{"formula": "MgHgZnCdTe4", "sg": "Cm", "case": "-2% biaxial strain in the (010) plane", "xc": "hybrid DFT (HSE06)", "lowest q = 0 optical phonon frequency ν_opt (minus sign if imaginary) [1/cm]": 26.44}
{"formula": "C15 Cr2Hf", "xc": "WC", "remark": "without LO-TO splitting", "ω_max(Γ) [1/cm]": 362}
{"formula": "D019 GeMn3", "xc": "LDA+SOC", "density of electronic states g(E) within roughly 0.2 eV on either side of the Fermi level [states/eV per atom]": 1.463, "maximum site-projected spin moment [μ_B]": 1.864, "maximum on-site orbital magnetic moment (absolute value) [μ_B]": 0.028, "experiment": "ordered moment = 2.4 μB (D0_19, for Mn, 77 K, composition Mn3.4Ge)"}
{"formula": "orthorhombic B4MnW", "sg": "#71", "xc": "DFT (r2SCAN)", "density ρ [g/cm^3]": 9.127, "mean nearest-neighbor separation [Å]": 1.954, "mean Mn–neighbor distance (12 nearest neighbors) [Å]": 2.376, "mean W–neighbor distance (12 nearest neighbors) [Å]": 2.386}
{"formula": "Sr2MgSe3", "sg": "P-3m1", "xc": "DFT (r2SCAN)", "remark": "without LO-TO splitting", "ω_max(Γ) [1/cm]": 260}
{"formula": "trigonal Cd2Hg2SeTe3", "sg": "#156", "xc": "PET-OMat-S (machine-learned potential)", "single-crystal elastic constant C44 [GPa]": 11.23, "Poisson's ratio (Voigt–Reuss–Hill average)": 0.335, "polycrystalline longitudinal sound velocity [km s⁻¹]": 2.856, "polycrystalline transverse sound velocity [km s⁻¹]": 1.423, "Debye temperature (elastic) [K]": 145.2}
{"formula": "trigonal C6Si4TaTi", "sg": "#156", "case": "biaxial ε∥ = -1.2%, (10-10) plane", "xc": "DFT (LDA)", "remark": "doubtful: the average over energy may be far from the value at the Fermi level itself, and can even change the other way", "density of electronic states g(E) within roughly 0.4 eV on either side of the Fermi level [states/eV per atom]": 0.174}
{"formula": "orthorhombic Ir2LaNbTa", "sg": "#22", "xc": "SCAN", "remark": "doubtful: it includes the strain energy of another functional's geometry", "enthalpy of mixing ΔH_mix from the I4/mmm end members LaTa2Ir2 and LaNb2Ir2 [meV atom⁻¹]": 0.844}
{"formula": "cubic AgAuCaLa", "sg": "#216", "xc": "HISS", "single-crystal elastic constant C44 [GPa]": 22.73, "Poisson's ratio (Voigt–Reuss–Hill average)": 0.319, "polycrystalline longitudinal sound velocity [km s⁻¹]": 3.283, "polycrystalline transverse sound velocity [km s⁻¹]": 1.693, "Debye temperature (elastic) [K]": 189.4}
{"formula": "cubic O8Zn6Zr", "sg": "#225", "xc": "B1WC", "computed energy band gap [eV]": 2.6}
{"formula": "hexagonal AsCaGaO", "sg": "#186", "xc": "DFT (LDA)", "harmonic mean of the directional hole effective masses [m_0]": 0.198}
{"formula": "monoclinic Br3Hg2I", "sg": "#8", "case": "pressure: 1 GPa", "xc": "BEEF-vdW", "remark": "without LO-TO splitting", "ω_max(Γ) [1/cm]": 223}
{"formula": "tetragonal CaMgN4Si2", "sg": "#82", "xc": "DFT (r2SCAN)", "static dielectric constant κ": 12}
{"formula": "tetragonal Cu2GaTi", "sg": "#123", "xc": "DFT (LDA)", "formation energy per atom [eV per atom]": -0.2}
{"formula": "rhombohedral Al4As2PSb", "sg": "#160", "xc": "DFT (LDA)", "harmonic mean of the directional hole effective masses [m_0]": 0.266}
{"formula": "TlTeS", "sg": "P1", "case": "+0.75% biaxial strain in the (001) plane", "xc": "DFT (r2SCAN)", "remark": "doubtful", "static dielectric constant κ": 23}
{"formula": "orthorhombic Ag2GeSeTe2", "sg": "#36", "xc": "DFT (r2SCAN)", "computed smallest valence-to-conduction band gap at the same k-point [eV]": 0.321}
{"formula": "trigonal Cl2SZn2", "sg": "#164", "xc": "optB88-vdW", "single-crystal elastic constant C13 [GPa]": 17.26, "single-crystal elastic constant C33 [GPa]": 53.32, "single-crystal elastic constant C44 [GPa]": 8.37, "Poisson's ratio (Voigt–Reuss–Hill average)": 0.307}
{"formula": "orthorhombic CuMgSc", "sg": "#63", "case": "lattice parameters set to MgScPt values", "xc": "DFT-PBEsol", "EPC constant λ": 0.412, "electronic MFP λe (T = 300 K) [nm]": 5.200}
{"formula": "hexagonal HfTe2 (hafnium ditelluride)", "sg": "#186", "xc": "r2SCAN+D3(BJ)", "remark": "without LO-TO splitting", "ω_max(Γ) [1/cm]": 188}
{"formula": "Pb3Ge5", "sg": "Amm2", "case": "+2.25% biaxial strain in the (010) plane", "xc": "DFT (LDA)", "density of electronic states g(E) within roughly 0.2 eV on either side of the Fermi level [states/eV per atom]": 0.162, "elastic strain energy [meV atom⁻¹]": 8.426, "half-trace of the in-plane stress tensor (compression negative) [GPa]": 2.025}
{"formula": "hexagonal AgCo3Mo2", "sg": "#187", "xc": "DFT-PBEsol", "polycrystalline transverse sound velocity [km s⁻¹]": 2.588, "Debye temperature (elastic) [K]": 368.4}
{"formula": "orthorhombic MoN3Sc", "sg": "#40", "xc": "DD-RSH-CAM", "computed energy band gap [eV]": 1.9}
{"formula": "trigonal Al8N5P3", "sg": "#156", "case": "lattice parameters set to Ga8N5P3 values", "xc": "hybrid DFT (HSE06)", "computed energy band gap [eV]": 0.0}
{"formula": "rhombohedral KAsO3 (potassium metaarsenate)", "sg": "#148", "xc": "DFT-PBEsol", "electron band mass [m_0]": 0.48}
{"formula": "cubic Mg3NiSc4", "sg": "#229", "xc": "DFT (r2SCAN)", "density ρ [g/cm^3]": 3.088, "mean nearest-neighbor separation [Å]": 3.007, "a-axis length [Å]": 6.945, "mean Mg–neighbor distance (8 nearest neighbors) [Å]": 3.007, "mean Ni–neighbor distance (8 nearest neighbors) [Å]": 3.007}
{"formula": "rhombohedral I6NaRb2Tl", "sg": "#148", "xc": "SevenNet-0 (machine-learned potential)", "single-crystal elastic constant C11 [GPa]": 14.53, "single-crystal elastic constant C12 [GPa]": 7.23, "single-crystal elastic constant C13 [GPa]": 5.37, "single-crystal elastic constant C33 [GPa]": 15.25, "single-crystal elastic constant C44 [GPa]": -0.88}
{"formula": "monoclinic BaCaS4Sr2", "sg": "#10", "xc": "DFT-PBEsol", "formation energy per atom [eV per atom]": -2.2}
{"formula": "tetragonal CrN2RuTa2", "sg": "#99", "xc": "PBEsol+DMFT", "maximum long-time d-shell magnetic moment in the paramagnetic phase [μ_B]": 1.071, "maximum instantaneous local moment of a d shell [μ_B]": 2.198, "quasiparticle mass enhancement": 1.752}
{"formula": "monoclinic CNNbW", "sg": "#6", "xc": "DFT (r2SCAN)", "density of electronic states g(E) within roughly 0.2 eV on either side of the Fermi level [states/eV per atom]": 0.098}
{"formula": "Zr3Pd4Bi4", "sg": "I-42m", "xc": "PET-OMAD-S (machine-learned potential)", "formation energy per atom [eV per atom]": -0.5}
{"formula": "orthorhombic B4Rh2Ta", "sg": "#71", "xc": "DFT-PBEsol", "atomic volume [Å^3/atom]": 9}